Task: estimate the r²SCAN result for CdMnTe2 (cadmium manganese telluride) (R3m) (remark: not the ground state; doubtful: it includes the strain energy of another functional's geometry).
Answer: energy of formation -0.57 eV per atom

Q: What does PBE+U give for BaMn7O12 (Im-3)?
A: The energy of formation is -2.10 eV per atom.